sapphire (aluminum(III) oxide), N dopant on an O site adjacent to interstitial H, charge 0, C1 symmetry, local vibrational mode: the 3rd highest of 3, a bend or wag of H across its bond to N by RPBE at r2SCAN's lattice → harmonic vibrational frequency 964 cm-1
β-trisilicon tetranitride, P dopant on a Si site, charge -2, spin 1/2, about C1 symmetry, nucleus: Si with 4 N at 1.73 to 1.74 Å, 5.55 Å from the atom with the most spin by PBEsol on HSE06 geometries (remark: this charge is never the stable one; the isotropic part lacks core polarization) → ²⁹Si isotropic hyperfine coupling constant -8.88 MHz, anisotropic ²⁹Si hyperfine constant b (A∥ = a + 2b) -0.20 MHz
gas-phase dissociative ionization e⁻ + InCl2(dmp) → InCl2 + dmp⁺ (rearranged) + 2 e⁻, dmp: 3-dimethylaminopropyl by B2GP-PLYP-D3(BJ)//ωB97X-D3(BJ) (remark: not checked against measurements) → thermochemical reaction threshold ΔE(0 K) 8.52 eV
the gas-phase dissociative ionization e⁻ + IrH2F2 → IrH2F⁺ + F + 2 e⁻ by ωB97M-V//ωB97X-D3(BJ) (remark: not checked against measurements) → thermochemical reaction threshold ΔE(0 K) 13.61 eV
tetragonal CdZr₂ (space group I4/mmm, #139) by DFT-r2SCAN → lattice constant a 3.095 Å, unit-cell parameter c 13.945 Å
halite-type Al₀.₆₇Sc₀.₃₃N with lanthanum replacing 2.08% of the host cations, σ = 0, single SQS configuration, Al₃₁Sc₁₆LaN₄₈ by r2SCAN+rVV10 → average volume per cation 19.22 Å3
abstraction reaction ZnCl₂ + H → ZnCl + HCl in the gas phase by ωB97M-V//ωB97X-D3(BJ) → reaction enthalpy ΔH_r (298 K) -3.2 kJ/mol, reaction Gibbs free energy (T = 100 °C, p = 1 bar) -19.2 kJ/mol, reaction Gibbs free energy (T = 200 °C, p = 1 bar) -23.4 kJ/mol, reaction Gibbs free energy (T = 300 °C, p = 1 bar) -27.4 kJ/mol, reaction Gibbs free energy (T = 400 °C, p = 1 bar) -31.2 kJ/mol
interstitial H in amorphous Ga-Zn oxide (Ga:Zn = 1:1), 162-atom sample no. 6 by HSE06 (relaxed in HSE06) (remark: a learned potential made the glass; not checked against measurements; the RPA puts such levels lower in energy) → +1/-1 charge-state transition level measured downward from the CBM (each charge at its preferred site, non-hydride configurations excluded at -1) -0.41 eV, depth of the thermodynamic transition level ε(+1/-1) below the CBM, using the most stable site for each charge -0.29 eV
an O vacancy near the interface of Al2O3 on 4H-SiC(0001), 4.8 Å into the amorphous Al2O3 from interface 1, the Si face, (0001), of 4H-SiC against Al2O3, at a site bonded to 4 Al by TASK (remark: one site in one model; a lower structure may be missing; the same calculation in HSE06 missed its lab check) → effective correlation energy U_eff at charge state +1 -0.37 eV
β-ZrF₄ (100) facet, ligand transfer F* + Al(CH3)3 → CH3* + AlF(CH3)2, which hands CH3 to a top Zr atom (originally bonded to 6 F), A = 1.54 nm² per surface cell by HSE06-D3(BJ)//r2SCAN+rVV10 (remark: not checked against measurements) → pre-reaction adsorption energy, negative for a bound state -1.32 eV, energy change of reaction, separated reactants to products after desorption 0.22 eV, reaction energy before product desorption, relative to the separated reactants -1.60 eV, energy of the desorbed gaseous product relative to its adsorbed state 1.82 eV
amorphous InGaZnO_x (In/Ga/Zn molar ratio 2/1/3), Zn atom (neighbours O at 1.90, 1.92, 1.99 and 2.12 Å; nearest metal Ga at 2.83 Å; 6.59 Å from the defect) at an O vacancy (charge +1; the missing O was bonded to 3 In and 1 Zn; nearest metals In at 2.3 Å, In at 2.4 Å, Zn at 2.5 Å, In at 2.8 Å and Ga at 3.0 Å) by DFT-r2SCAN (remark: not checked against measurements; a learned potential made the glass; the isotropic part lacks core polarization; this form is never the stable one in HSE06) → zinc-67 isotropic hyperfine constant -7.2 MHz, ⁶⁷Zn hyperfine tensor eigenvalue closest to zero -6.3 MHz, intermediate-magnitude principal value of the ⁶⁷Zn hyperfine tensor -7.2 MHz, zinc-67 principal hyperfine parameter A of largest magnitude -7.9 MHz
gas-phase reaction Si(CH3)3(NHSi(CH3)3) + cyclo[OSiH2OSiH2] → Si(CH3)3(NHSiH2OSiH2OSi(CH3)3), second reactant: a molecular model of a siloxane ring of two Si; surface modeled: silica by ωB97X-D3(BJ) → entropy of reaction at 298 K and 1 bar -153.9 J/(mol K), ΔZPE_rxn 6.2 kJ/mol
amorphous InGaZnO₄ generated with a cooling rate of 270 K/ps, Ga atom (neighbours O at 1.81, 1.85 and 1.92 Å; nearest metal Ga at 3.10 Å; 1.89 Å from the defect) with the most spin in its sphere at an O vacancy (charge +1; the missing O was bonded to 1 In, 1 Ga and 2 Zn; nearest metals Ga at 1.9 Å, In at 2.2 Å, Zn at 2.4 Å, Zn at 2.6 Å and Ga at 3.4 Å) by LAK on r2SCAN geometries (remark: not checked against measurements; a learned potential made the glass; the isotropic part lacks core polarization; this form is never the stable one in HSE06) → isotropic hyperfine coupling a_iso of gallium-69 2145 MHz, principal value of A(⁶⁹Ga) with the smallest magnitude 2074 MHz, ⁶⁹Ga hyperfine principal value (intermediate in magnitude) 2076 MHz, largest-magnitude principal value of the ⁶⁹Ga hyperfine tensor 2286 MHz
the reaction Hf(N(CH3)2)2N* → Hf(N(CH3)2)2* + N* on Hf/N-terminated HfN(100) by optB88-vdW//rev-vdW-DF2 (remark: the same calculation in rev-vdW-DF2 missed its lab check; the program warned about an electronic state) → barrier height from the adsorbed reactant to the transition state 3.09 eV
gaseous Hf(NH2)(NMe2), name: amido(dimethylamido)hafnium by binary-encounter-Bethe (BEB) theory on Hartree-Fock orbitals with an ωB97M-V threshold (remark: not checked against measurements; Hartree-Fock's electronic state may differ from DFT's) → electron-impact ionization rate constant (Maxwellian EEDF, T_e = 2 eV) 2.4e-15 m³/s, electron-impact ionization rate constant (Maxwellian EEDF, T_e = 3 eV) 1e-14 m³/s, electron-impact ionization rate constant (Maxwellian EEDF, T_e = 5 eV) 3.9e-14 m³/s, electron-impact ionization rate constant (Maxwellian EEDF, T_e = 10 eV) 1.4e-13 m³/s
gaseous RuH4, name: ruthenium tetrahydride by ωB97X-D3(BJ) → E_ZPE 0.793 eV, lowest harmonic vibrational frequency 566 cm-1, highest harmonic frequency 2420 cm-1
amorphous SiO₂ with 4.1×10¹⁴ OH/cm², Mo(CO)6 adsorbed on a full inhibitor layer of 1,2,4-triazole (bound by triazole + OH* → C2H2N3* + H2O; 3.4 per nm²), less one molecule per cell,, 10 Pa gas pressure, 1.45 nm² cell by transition-state theory on rev-vdW-DF2//r2SCAN+rVV10 (remark: not checked against measurements; one patch of a glass that a learned potential made; the slab has a lower form; with estimated vibrations) → log10 of the equilibrium fractional coverage by the intact molecule at 250 °C, ignoring reactions -8.0
amorphous indium gallium oxide with an atomic In:Ga ratio of 3:1, In atom (bonded to 5 O; 3.16 Å from the defect) at an O vacancy holding two H (charge +2; as one H on metal and a hydroxyl; the missing O was bonded to 3 In; nearest metals In at 1.8 Å, In at 2.2 Å, In at 2.3 Å, In at 3.7 Å and In at 3.7 Å) by DFT-r2SCAN (remark: such values missed their lab check, which had only other elements; a learned potential made the glass) → ¹¹⁵In NMR quadrupolar coupling parameter C_Q -418 MHz, quadrupole asymmetry parameter η 0.57
cubic nickel disilicide (space group Fm-3m, #225), freestanding 0.62-nm-thick (111)-oriented thin film, atomic layers: 6, termination: Si on Ni (both surfaces), as-cut outer layer spacing: 0.78 Å, adsorbate: H (ordered, top surface), coverage: 8 atoms/nm², temperature: 300 K, current direction: [10-1] by PBEsol on rescaled r2SCAN geometries (remark: not checked against measurements) → ballistic conductance per unit width for a Fermi level shift of -0.2 eV 6.39 G₀/nm, ballistic conductance per unit width for a Fermi level shift of -0.1 eV 6.09 G₀/nm, ballistic conductance per unit width for a Fermi level shift of +0.1 eV 3.57 G₀/nm, ballistic conductance per unit width for a Fermi level shift of +0.2 eV 3.09 G₀/nm
CH₂CCHCH* → CH₂CCHC* + H* step on the Si-terminated PtSi(011) slab (axes b < a < c) by harmonic transition-state theory on RPBE//rev-vdW-DF2 → log10(k_f/s⁻¹) at 200 °C -11.9, log10(k_f/s⁻¹) at 300 °C -7.5, log10(k_f/s⁻¹) at 400 °C -4.4, log10 of the backward rate constant in site⁻¹ s⁻¹ at 300 °C and unit coverages 2.3
TaN(001)/a-Al₂O₃/TaN(001) stack with 4.8 extra O atoms per nm², O atom (bonded to 1 Al at 1.73 Å and 1 Ta at 1.85 Å with an angle of 129°; 1.9 Å into the amorphous Al2O3 from the electrode's outer plane) in a stack by PBEsol ΔSCF on r2SCAN geometries (remark: atoms' shifts narrowly missed their lab check; one small model of the interface; the stack has a lower, rebuilt form; the shift's zero is unsure by a few tenths of an eV) → O 1s peak shift toward higher binding energy from the average position in a-Al₂O₃ at 3 to 5.5 Å from the metal surface -1.52 eV, initial-state component of the O 1s BE shift (vs. mean BE 3–5.5 Å from the metal in a-Al₂O₃) -0.22 eV, final-state (relaxation) component of the O 1s chemical shift referenced to the mean peak position in amorphous Al₂O₃ at 3 to 5.5 Å from the metal -1.30 eV
MoOCl₄/MoSi₂(110) (tetragonal phase, Mo/Si-terminated) by optB88-vdW//rev-vdW-DF2 (remark: the same calculation in rev-vdW-DF2 missed its lab check on binding energies) → G_ads (harmonic), 10 Pa, 200 °C -3.54 eV, G_ads (harmonic), 10 Pa, 300 °C -3.26 eV, G_ads (harmonic), 10 Pa, 400 °C -2.99 eV
product complex for the gas-phase silylation reaction InF₃ + SiH₄ → In(SiH₃)F₂ + HF, singlet state by PBE0-D3(BJ)//ωB97X-D3(BJ) (remark: not checked against measurements) → enthalpy minus the summed enthalpies of the isolated reactants, all at 298 K -92.0 kJ/mol
tetragonal titanium trialuminide (space group I4/mmm, #139), Co dopant on a Ti site by DFT-r2SCAN (remark: not checked against measurements) → defect formation energy of dissolved Co, chemical potentials fixed by bulk Co and bulk Ti 1.53 eV